First-principles data

| Formula | Case | Theory | Remark | Molecular adsorption energy (negative if bound) [eV] |
|---|---|---|---|---|
| NH2/NH-terminated amorphous Si3N4 (4.3 NH2/nm², 4.3 NH/nm²) | (cyclopentadienyl)tris(dimethylamido)hafnium adsorbed on a full inhibitor layer of trichloro(propyl)silane (bound by Si(nPr)Cl3 + H* → SiC3H7Cl2* + HCl; 2.6 per nm²), surface cell area 1.16 nm² | HSE06-D3(BJ)//r²SCAN+rVV10 | not checked against measurements; one patch of a glass that a learned potential made; the slab has a lower form | -0.83 |
| clean W(110) | bis(tert-butylimido)bis(dimethylamido)molybdenum adsorbed on a full inhibitor layer of ethanol (bound by EtOH → C2H5O* + ½ H2; 6.7 per nm²), less one molecule per cell,, surface cell area 1.48 nm² | r²SCAN+rVV10 | not checked against measurements; the reference layer relaxed to a lower form | -0.86 |
| amorphous HfO2 with 6.7 OH per nm² | trichloro(cyclopentadienyl)hafnium adsorbed on a full inhibitor layer of bis(dimethylamino)dimethylsilane (bound by SiMe2(NMe2)2 + H* → SiC4H12N* + C2H7N; 1.7 per nm²), less one molecule per cell,, 1.19 nm² cell | ωB97M-V//r²SCAN+rVV10 | not checked against measurements; includes a rearrangement of the surface; one patch of a glass that a learned potential made | -1.43 |
| amorphous SiO2 with 4.1 OH per nm² | bis(ethylcyclopentadienyl)ruthenium adsorbed on a full inhibitor layer of 2,2,6,6-tetramethyl-3,5-heptanedione (enol) (bound by Hthd + OH* → C11H19O2* + H2O; 1.4 per nm²), 1.45 nm² cell | rev-vdW-DF2//r²SCAN+rVV10 | not checked against measurements; one patch of a glass that a learned potential made; the reference layer relaxed to a lower form; the slab has a lower form | -0.75 |
| clean Cu(111) | (cyclopentadienyl)tris(dimethylamido)hafnium adsorbed on a full inhibitor layer of ethanol (bound by EtOH → C2H5O* + ½ H2; 4.7 per nm²), surface cell area 1.48 nm² | optB88-vdW//r²SCAN+rVV10 | not checked against measurements | -0.78 |
| clean Mo(110) | tetrakis(dimethylamido)molybdenum adsorbed on a full inhibitor layer of bis(dimethylamino)dimethylsilane (bound by SiMe2(NMe2)2 → SiC6H17N2* + ½ H2; 2.0 per nm²), less one molecule per cell,, surface cell area 1.54 nm² | optB88-vdW//r²SCAN+rVV10 | not checked against measurements; the inhibitors move aside, over an unknown barrier | -1.65 |
| clean Ru(0001) | tetrakis(ethylmethylamido)hafnium adsorbed on a full inhibitor layer of trimethoxy(propyl)silane (bound by Si(nPr)(OMe)3 → SiC6H15O3* + ½ H2; 1.9 per nm²), surface cell area 1.57 nm² | r²SCAN+rVV10 | not checked against measurements | -0.91 |
| amorphous Al2O3 with 7.2 OH/nm² | Mo(CO)6 adsorbed on a full inhibitor layer of butyl(dimethylamino)dimethylsilane (bound by SiMe2(nBu)(NMe2) + H* → SiC6H15* + C2H7N; 2.7 per nm²), surface cell area 1.11 nm² | optB88-vdW//r²SCAN+rVV10 | not checked against measurements; one patch of a glass that a learned potential made; the slab has a lower form | -0.65 |
| bare TiN(100) | HfCl4 adsorbed on a full inhibitor layer of bis(dimethylamino)dimethylsilane (bound by SiMe2(NMe2)2 → SiC4H12N* + C2H6N*; 1.1 per nm²), 1.78 nm² cell | r²SCAN+rVV10 | not checked against measurements; its electronic state is in doubt | -3.01 |
| OH-terminated wz-CoO(0001), 5.7 bridge-bonded OH per nm², a model for cobalt's native oxide | tetrakis(dimethylamido)hafnium adsorbed on a full inhibitor layer of butanethiol (bound by BuSH + OH* → C4H9S* + H2O; 5.7 per nm²), surface cell area 1.40 nm² | HSE06-D3(BJ)//r²SCAN+rVV10 | not checked against measurements | -0.53 |
| bare (001) face of TiSi2 in the C54 structure (Strukturbericht notation) | HfCl4 adsorbed on a full inhibitor layer of 3-hexyne (bound by hexyne → C6H9* + H*; 2.6 per nm²), surface cell area 1.57 nm² | optB88-vdW//r²SCAN+rVV10 | not checked against measurements; the slab has a lower form | -0.55 |